DFT results

Task: estimate the r2SCAN+rVV10 result for an isolated slab with 8 metal-atom layers built from bulk ferroelectric Pca21 Hf0.5Zr0.5O2 in the (101) orientation (adsorbate-free, polar along c, Hf and Zr ordered in alternate layers) (remark: not checked against measurements).
Answer: interplanar spacing of cation planes 7 and 8, indexed from the surface the polarization points toward 1.604 Å

Task: estimate the PBEsol on rescaled r2SCAN geometries result for a suspended (11-20)-oriented film, 0.73 nm in thickness, of tantalum nitride (TaN) (P-6m2) (5 monolayers) (remark: this method missed its lab check on elements' work functions).
Answer: work function 4.49 eV

Q: What does DFT (PBEsol) give for rutile TiO2 with 2 Ti replaced by Sc and 1 oxygen vacancy in a supercell of 8 formula units (epitaxial (001) film at -2% biaxial strain, lowest in energy of the configurations tested, Imm2) (remark: not checked against measurements)?
A: The total-energy difference (strained minus stress-free cell) is 22.8 meV per formula unit and the mean in-plane stress σ∥ (tension positive) is -5.7 GPa.

Task: estimate the ωB97M-V//r2SCAN+rVV10 result for PH3/hydroxylated α-Al2O3(0001), bridging OH density 15.3 nm⁻² (0.73 intact molecules per nm²) (remark: not checked against measurements).
Answer: adsorption energy, negative when adsorption is favourable -0.33 eV